Simulation summary

When B on C's site with added H near the interface of SiO2 on the polar faces of 4H-SiC (6.4 Å into the 4H-SiC from interface 1, the Si face, (0001), of 4H-SiC against SiO2) is calculated with DFT-HSE06 (remark: one site in one model; not checked against measurements), the detachment energy of hydrogen as a free atom, with the charge state staying at 0 is 2.67 eV, the detachment energy of hydrogen as a free atom, with the charge state staying at -1 is -0.19 eV, the E$_b$(H) (free-atom reference, E$_F$ = E$_V$ of 4H-SiC, positive if bound) is 2.65 eV and the BE w.r.t. free H atom (positive = bound, midgap E$_F$ in 4H-SiC) is 1.73 eV.